Computed values

AlN (wurtzite), Yb content 25% of cation sites, zero external stress, random alloy modelled by one Al₃₆Yb₁₂N₄₈ SQS, no domain walls
functional: r2SCAN+rVV10
clamped-ion term e33^(0): -0.48 C m⁻²
internal-strain contribution to the piezoelectric constant e33: 2.50 C m⁻²
C33 (clamped-ion): 391 GPa

ZnO (wurtzite), Be content 8.33% of cation sites, (0001) growth plane, 0% biaxial strain, one quasi-random Zn₄₄Be₄O₄₈ simulation cell, free of domain walls
functional: r2SCAN+rVV10
clamped-ion term e33^(0): -0.67 C m⁻²
internal-strain contribution to the piezoelectric constant e33: 1.96 C m⁻²
C33 (clamped-ion): 326 GPa

Al₀.₇₅Sc₀.₂₅N (wurtzite), Ga content 16.7% of cation sites, (0001) growth plane, 0% biaxial strain, one quasi-random Al₂₈Sc₁₂Ga₈N₄₈ simulation cell, free of domain walls
functional: r2SCAN+rVV10
clamped-ion term e33^(0): -0.60 C m⁻²
internal-strain contribution to the piezoelectric constant e33: 2.62 C m⁻²
C33 (clamped-ion): 391 GPa

polar orthorhombic ZrO₂ (Pca21) with clustered Ce dopants on 12.5% of the cation sites, cell and ions relaxed to zero stress, Zr₂₈Ce₄O₆₄ cell, single-domain state, 1 along the long axis, 3 along P measured from the fluorite phase
functional: r2SCAN+rVV10
clamped-ion term e33^(0): 0.65 C m⁻²
internal-strain contribution to the piezoelectric constant e33: -2.48 C m⁻²
C33 (clamped-ion): 414 GPa

polar orthorhombic HfO₂ with Ti substituting for 12.5% of the cations, (111) film with εxx = εyy = +2% in the film plane, one quasirandom Hf₂₈Ti₄O₆₄ supercell, monodomain, index 1 for the long axis, index 3 for the polarization direction relative to fluorite
functional: r2SCAN+rVV10
clamped-ion term e33^(0): 0.58 C m⁻²
internal-strain contribution to the piezoelectric constant e33: -4.08 C m⁻²
C33 (clamped-ion): 445 GPa

HfO₂ (polar orthorhombic Pca2₁) doped with Gd on 6.25% of the cation sublattice and charge-balanced by vacancies on 1.56% of O sites, (001) film with εxx = εyy = 0% in the film plane, one quasirandom Hf₃₀Gd₂O₆₃ supercell, monodomain, index 1 for the long axis, index 3 for the polarization direction relative to fluorite
functional: r2SCAN+rVV10
clamped-ion term e33^(0): 0.58 C m⁻²
internal-strain contribution to the piezoelectric constant e33: -2.00 C m⁻²
C33 (clamped-ion): 442 GPa

polar orthorhombic (Pca21) HfO2 with Al on 12.5% of the cation sites, Si on 6.25% of the cation sites and compensating vacancies on 3.12% of the O sites, stress-free, one quasi-random Hf26Al4Si2O62 cell, single domain, axis 1 the long one and 3 along the polarization as counted from fluorite
functional: r2SCAN+rVV10
clamped-ion term e33^(0): 0.42 C m⁻²
internal-strain contribution to the piezoelectric constant e33: -2.10 C m⁻²
C33 (clamped-ion): 448 GPa

Pca2₁ Hf₀.₅Zr₀.₅O₂ with an uncompensated oxygen-vacancy concentration of 1.56% of the O sublattice, (001) film with εxx = εyy = +2% in the film plane, one quasirandom Hf₁₆Zr₁₆O₆₃ supercell, monodomain, index 1 for the long axis, index 3 for the polarization direction relative to fluorite
functional: r2SCAN+rVV10
clamped-ion term e33^(0): 0.60 C m⁻²
internal-strain contribution to the piezoelectric constant e33: -2.92 C m⁻²
C33 (clamped-ion): 412 GPa

Hf₀.₅Zr₀.₅O₂, polar orthorhombic phase (Pca21), (011) film with εxx = εyy = +3% in the film plane, one quasirandom Hf₁₆Zr₁₆O₆₄ supercell, monodomain, index 1 for the long axis, index 3 for the polarization direction relative to fluorite
functional: r2SCAN+rVV10
clamped-ion term e33^(0): 0.60 C m⁻²
internal-strain contribution to the piezoelectric constant e33: -2.74 C m⁻²
C33 (clamped-ion): 409 GPa

polar orthorhombic HfO₂ with Si substituting for 6.25% of the cations, (001) film with εxx = εyy = -3% in the film plane, one quasirandom Hf₃₀Si₂O₆₄ supercell, monodomain, index 1 for the long axis, index 3 for the polarization direction relative to fluorite
functional: r2SCAN+rVV10
remark: functionals disagree widely
clamped-ion term e33^(0): 0.57 C m⁻²
internal-strain contribution to the piezoelectric constant e33: -0.54 C m⁻²

wurtzite Ga0.75Sc0.25N with B on 12.5% of the cation sites, stress-free, one quasi-random Ga30Sc12B6N48 cell, single domain
functional: r2SCAN+rVV10
clamped-ion term e33^(0): -0.81 C m⁻²
internal-strain contribution to the piezoelectric constant e33: 2.92 C m⁻²
C33 (clamped-ion): 414 GPa

(Li, Ti)-codoped w-AlN with Li on 4.17% and Ti on 8.33% of cation sites, zero external stress, random alloy modelled by one Al₄₂Ti₄Li₂N₄₈ SQS, no domain walls
functional: r2SCAN+rVV10
clamped-ion term e33^(0): -0.52 C m⁻²
internal-strain contribution to the piezoelectric constant e33: 2.16 C m⁻²
C33 (clamped-ion): 440 GPa

wurtzite ZnO with Sr on 4.17% of the cation sites, stress-free, one quasi-random Zn46Sr2O48 cell, single domain
functional: r2SCAN+rVV10
clamped-ion term e33^(0): -0.66 C m⁻²
internal-strain contribution to the piezoelectric constant e33: 2.02 C m⁻²
C33 (clamped-ion): 299 GPa

wurtzite Ga0.75Sc0.25N with Gd on 4.17% of the cation sites, stress-free, one quasi-random Ga34Sc12Gd2N48 cell, single domain
functional: r2SCAN+rVV10
clamped-ion term e33^(0): -0.87 C m⁻²
internal-strain contribution to the piezoelectric constant e33: 2.54 C m⁻²
C33 (clamped-ion): 367 GPa

silicon-doped wurtzite AlN (6.25% of the cation sites) with 2.08% compensating cation vacancies, (0001) growth plane, -1% biaxial strain, one quasi-random Al₄₄Si₃N₄₈ simulation cell, free of domain walls
functional: r2SCAN+rVV10
clamped-ion term e33^(0): -0.48 C m⁻²
internal-strain contribution to the piezoelectric constant e33: 1.82 C m⁻²
C33 (clamped-ion): 502 GPa

wurtzite Al0.67Sc0.33N with In on 8.33% of the cation sites, stress-free, one quasi-random Al28Sc16In4N48 cell, single domain
functional: r2SCAN+rVV10
clamped-ion term e33^(0): -0.56 C m⁻²
internal-strain contribution to the piezoelectric constant e33: 2.91 C m⁻²
C33 (clamped-ion): 357 GPa

polar orthorhombic (Pca21) ZrO2 with Sc on 6.25% of the cation sites and compensating vacancies on 1.56% of the O sites, (001) film at +3% biaxial strain, one quasi-random Zr30Sc2O63 cell, single domain, axis 1 the long one and 3 along the polarization as counted from fluorite
functional: r2SCAN+rVV10
clamped-ion term e33^(0): 0.54 C m⁻²
internal-strain contribution to the piezoelectric constant e33: -2.91 C m⁻²
C33 (clamped-ion): 391 GPa

wurtzite AlN with Dy on 25% of the cation sites, stress-free, one quasi-random Al36Dy12N48 cell, single domain
functional: r2SCAN+rVV10
clamped-ion term e33^(0): -0.53 C m⁻²
internal-strain contribution to the piezoelectric constant e33: 2.35 C m⁻²
C33 (clamped-ion): 387 GPa

HfO₂, polar orthorhombic phase (Pca21), biaxially strained (0%) (001) film, monodomain state, direction 1 the long axis and direction 3 the polar axis, with P measured from fluorite
functional: r2SCAN+rVV10
clamped-ion term e33^(0): 0.62 C m⁻²
internal-strain contribution to the piezoelectric constant e33: -2.02 C m⁻²
C33 (clamped-ion): 455 GPa

polar o-ZrO₂ co-doped on the cation sublattice with Sc (9.38%) and V (9.38%), zero stress, single Zr₂₆Sc₃V₃O₆₄ SQS, single domain, axis 1 ∥ long axis, axis 3 ∥ P (fluorite reference)
functional: r2SCAN+rVV10
remark: functionals disagree widely
clamped-ion term e33^(0): 0.58 C m⁻²
internal-strain contribution to the piezoelectric constant e33: -1.47 C m⁻²

wurtzite GaN with Y on 16.7% of the cation sites, (0001) film at +1% biaxial strain, one quasi-random Ga40Y8N48 cell, single domain
functional: r2SCAN+rVV10
clamped-ion term e33^(0): -0.81 C m⁻²
internal-strain contribution to the piezoelectric constant e33: 2.37 C m⁻²
C33 (clamped-ion): 377 GPa

polar orthorhombic HfO₂ whose cation sites are 6.25% La and 6.25% Gd, with 3.12% of the O sites vacant to compensate, zero stress, single Hf₂₈La₂Gd₂O₆₂ SQS, single domain, axis 1 ∥ long axis, axis 3 ∥ P (fluorite reference)
functional: r2SCAN+rVV10
clamped-ion term e33^(0): 0.48 C m⁻²
internal-strain contribution to the piezoelectric constant e33: -1.33 C m⁻²
C33 (clamped-ion): 433 GPa

wurtzite Al0.75Sc0.25N with Ca on 18.8% of the cation sites and compensating vacancies on 6.25% of the N sites, stress-free, one quasi-random Al27Sc12Ca9N45 cell, single domain
functional: r2SCAN+rVV10
clamped-ion term e33^(0): -0.03 C m⁻²
internal-strain contribution to the piezoelectric constant e33: 2.79 C m⁻²
C33 (clamped-ion): 313 GPa

AlN (wurtzite), In content 4.17% of cation sites, zero external stress, random alloy modelled by one Al₄₆In₂N₄₈ SQS, no domain walls
functional: r2SCAN+rVV10
clamped-ion term e33^(0): -0.45 C m⁻²
internal-strain contribution to the piezoelectric constant e33: 1.92 C m⁻²
C33 (clamped-ion): 468 GPa

wurtzite GaN with In on 16.7% of the cation sites, (0001) film at +2% biaxial strain, one quasi-random Ga40In8N48 cell, single domain
functional: r2SCAN+rVV10
clamped-ion term e33^(0): -0.78 C m⁻²
internal-strain contribution to the piezoelectric constant e33: 1.93 C m⁻²
C33 (clamped-ion): 403 GPa

wurtzite Ga0.75Sc0.25N with B on 4.17% of the cation sites, stress-free, one quasi-random Ga34Sc12B2N48 cell, single domain
functional: r2SCAN+rVV10
clamped-ion term e33^(0): -0.89 C m⁻²
internal-strain contribution to the piezoelectric constant e33: 2.35 C m⁻²
C33 (clamped-ion): 389 GPa

Hf₀.₅Zr₀.₅O₂ (polar orthorhombic Pca2₁) doped with Gd on 6.25% of the cation sublattice and charge-balanced by vacancies on 1.56% of O sites, (001) film with εxx = εyy = +1% in the film plane, one quasirandom Hf₁₅Zr₁₅Gd₂O₆₃ supercell, monodomain, index 1 for the long axis, index 3 for the polarization direction relative to fluorite
functional: r2SCAN+rVV10
clamped-ion term e33^(0): 0.58 C m⁻²
internal-strain contribution to the piezoelectric constant e33: -2.35 C m⁻²
C33 (clamped-ion): 418 GPa

AlN (wurtzite), Sc content 33.3% of cation sites, (0001) growth plane, +2% biaxial strain, one quasi-random Al₃₂Sc₁₆N₄₈ simulation cell, free of domain walls
functional: r2SCAN+rVV10
clamped-ion term e33^(0): -0.35 C m⁻²
internal-strain contribution to the piezoelectric constant e33: 3.64 C m⁻²
C33 (clamped-ion): 338 GPa

HfO₂ (polar orthorhombic Pca2₁) doped with Y on 12.5% of the cation sublattice and charge-balanced by vacancies on 3.12% of O sites, zero stress, single Hf₂₈Y₄O₆₂ SQS, single domain, axis 1 ∥ long axis, axis 3 ∥ P (fluorite reference)
functional: r2SCAN+rVV10
clamped-ion term e33^(0): 0.49 C m⁻²
internal-strain contribution to the piezoelectric constant e33: -1.21 C m⁻²
C33 (clamped-ion): 434 GPa

Al₀.₆₇Sc₀.₃₃N (wurtzite), La content 8.33% of cation sites, (0001) growth plane, +1% biaxial strain, one quasi-random Al₂₈Sc₁₆La₄N₄₈ simulation cell, free of domain walls
functional: r2SCAN+rVV10
clamped-ion term e33^(0): -0.50 C m⁻²
internal-strain contribution to the piezoelectric constant e33: 3.13 C m⁻²
C33 (clamped-ion): 338 GPa

polar orthorhombic Hf₀.₅Zr₀.₅O₂ with Ge substituting for 6.25% of the cations, (111) film with εxx = εyy = -2% in the film plane, one quasirandom Hf₁₅Zr₁₅Ge₂O₆₄ supercell, monodomain, index 1 for the long axis, index 3 for the polarization direction relative to fluorite
functional: r2SCAN+rVV10
clamped-ion term e33^(0): 0.60 C m⁻²
internal-strain contribution to the piezoelectric constant e33: -3.07 C m⁻²
C33 (clamped-ion): 471 GPa

polar orthorhombic (Pca21) Hf0.5Zr0.5O2 with Ge on 3.12% of the cation sites, stress-free, one quasi-random Zr16Hf15GeO64 cell, single domain, axis 1 the long one and 3 along the polarization as counted from fluorite
functional: r2SCAN+rVV10
clamped-ion term e33^(0): 0.62 C m⁻²
internal-strain contribution to the piezoelectric constant e33: -2.21 C m⁻²
C33 (clamped-ion): 442 GPa